Calculated properties

## the gas-phase dissociation MoO2Cl2(SMe2) → MoO2Cl2 + Me2S
B2GP-PLYP-D3(BJ)//ωB97X-D3(BJ) results
remark: not checked against measurements
energy required to break the bond at T = 0 K: 0.69 eV

## gas-phase dissociation OsMe2 → OsMe + CH3
PBE0-D3(BJ)//ωB97X-D3(BJ) results
remark: not checked against measurements
energy required to break the bond at T = 0 K: 2.74 eV

## gas-phase dissociation In(vinyl)2 → In(vinyl) + C2H3
PBE0-D3(BJ)//ωB97X-D3(BJ) results
remark: not checked against measurements
energy required to break the bond at T = 0 K: 1.40 eV

## gas-phase bond fission of AsO₂Br yielding AsOBr + O
CCSD(T)//ωB97X-D3(BJ) results
remark: not checked against measurements
energy required to break the bond at T = 0 K: 2.95 eV

## vapor-phase Al(NH₂) splitting into one aluminum atom and NH₂
r2SCAN-D4//ωB97X-D3(BJ) results
remark: not checked against measurements
energy required to break the bond at T = 0 K: 4.17 eV

## the gas-phase dissociation Cu(acac)(NH3) → Cu(NH3) + acac, acac: acetylacetonato
PBE0-D3(BJ)//ωB97X-D3(BJ) results
remark: not checked against measurements
energy required to break the bond at T = 0 K: 3.91 eV

## gas-phase bond fission of OsO₂Cl₂ yielding OsOCl₂ + O
r2SCAN-D4//ωB97X-D3(BJ) results
remark: not checked against measurements
energy required to break the bond at T = 0 K: 5.15 eV

## the gas-phase dissociation CH2(SiCl3)2 → SiCl3CHSiCl3 + H, parent molecule: bis(trichlorosilyl)methane
ωB97M-V//ωB97X-D3(BJ) results
remark: not checked against measurements
energy required to break the bond at T = 0 K: 4.29 eV

## gas-phase bond fission of InCl(AsH₃) yielding In(AsH₃) + Cl
CCSD(T)//ωB97X-D3(BJ) results
remark: not checked against measurements
energy required to break the bond at T = 0 K: 4.50 eV

## gas-phase dissociation Ru(dmpd) → Ru + dmpd, dmpd: 2,4-dimethylpentadienyl
r2SCAN-D4//ωB97X-D3(BJ) results
remark: not checked against measurements; an atom's spin-orbit lowering may be too small
energy required to break the bond at T = 0 K: 2.99 eV

## gas-phase dissociation TaCl4(SMe) → TaCl4 + SMe
ωB97M-V//ωB97X-D3(BJ) results
remark: not checked against measurements
energy required to break the bond at T = 0 K: 2.60 eV

## dissociation of gaseous SnCl₃(O₂CH) into SnCl₃ and O₂CH
ωB97M-V//ωB97X-D3(BJ) results
remark: not checked against measurements
energy required to break the bond at T = 0 K: 3.65 eV

## the gas-phase dissociation PH3 → PH2 + H
r2SCAN-D4//ωB97X-D3(BJ) results
remark: not checked against measurements
energy required to break the bond at T = 0 K: 3.35 eV

## gas-phase dissociation cyclohexene → C6H9 (SMILES [CH]1C=CCCC1) + H
r2SCAN-D4//ωB97X-D3(BJ) results
remark: not checked against measurements
energy required to break the bond at T = 0 K: 3.24 eV

## the gas-phase dissociation MoH2F3 → MoH2F2 + F
CCSD(T)//ωB97X-D3(BJ) results
remark: not checked against measurements; a ground state's spin is unsure
energy required to break the bond at T = 0 K: 4.38 eV

## dissociation of gaseous Nb(SiH₃)Cl₄ into NbCl₄ and SiH₃
PBE0-D3(BJ)//ωB97X-D3(BJ) results
remark: not checked against measurements
energy required to break the bond at T = 0 K: 1.38 eV

## gas-phase dissociation ZnMe(OMe) → Zn(OMe) + CH3
B2GP-PLYP-D3(BJ)//ωB97X-D3(BJ) results
remark: not checked against measurements
energy required to break the bond at T = 0 K: 3.15 eV

## gas-phase dissociation MgCl(NMe2) → MgCl + NMe2
r2SCAN-D4//ωB97X-D3(BJ) results
remark: not checked against measurements
energy required to break the bond at T = 0 K: 2.54 eV

## the gas-phase dissociation COS → CO + S
r2SCAN-D4//ωB97X-D3(BJ) results
remark: not checked against measurements
energy required to break the bond at T = 0 K: 3.65 eV

## gas-phase dissociation HfF4(py) → HfF3(py) + F, py: pyridine
r2SCAN-D4//ωB97X-D3(BJ) results
remark: not checked against measurements
energy required to break the bond at T = 0 K: 6.45 eV

## gas-phase bond fission of RuH₂(CO)₂ yielding RuH(CO)₂ + H
ωB97M-V//ωB97X-D3(BJ) results
remark: not checked against measurements
energy required to break the bond at T = 0 K: 2.90 eV

## gas-phase bond fission of TaF₂Cl₃ yielding TaFCl₃ + F
r2SCAN-D4//ωB97X-D3(BJ) results
remark: not checked against measurements
energy required to break the bond at T = 0 K: 5.73 eV

## the gas-phase dissociation SiH(NMe2)2 → Si(NMe2)2 + H
B2GP-PLYP-D3(BJ)//ωB97X-D3(BJ) results
remark: not checked against measurements
energy required to break the bond at T = 0 K: 1.83 eV

## dissociation of gaseous Fe(CO)₃(N₂) into Fe(CO)₂(N₂) and CO
r2SCAN-D4//ωB97X-D3(BJ) results
remark: not checked against measurements; a ground state's spin is unsure
energy required to break the bond at T = 0 K: 1.62 eV